DFT results

DFT-r2SCAN predicts that BaAlSn3 (space group C2/m) has an energy relative to competing phases of 20 meV atom⁻¹, a cohesive energy of 3.48 eV atom⁻¹ and a total DOS at the Fermi energy of 0.13 per eV per atom. r2SCAN+rVV10 gives CoGaNbS4 (space group Pm) an energy relative to competing phases of 50 meV atom⁻¹. r2SCAN+rVV10 predicts that Y2ZnNiSe5 (space group Cm) has an energy relative to competing phases of 61 meV atom⁻¹ and a total DOS at the Fermi energy of 0.04 per eV per atom. DFT-r2SCAN gives W3Ru3Cd (space group Cm) an energy relative to competing phases of 60 meV atom⁻¹, a cohesive energy of 6.24 eV atom⁻¹ and a total DOS at the Fermi energy of 0.64 per eV per atom. r2SCAN+rVV10 gives HfZr2Se4 (space group Pnnm) an energy relative to competing phases of 58 meV atom⁻¹ and a total DOS at the Fermi energy of 0.36 per eV per atom. DFT-HSE06 predicts that NaLiLu2(NO3)8 (space group P1) has an energy relative to competing phases of -2 meV atom⁻¹. DFT-r2SCAN predicts that LiTl3Lu2Cd3Zn3Mn2S13 (space group P3m1) (remark: with spin-orbit coupling) has an energy relative to competing phases of 41 meV atom⁻¹. DFT-r2SCAN gives MnZr3N5 (space group P2/m) an energy relative to competing phases of 35 meV atom⁻¹.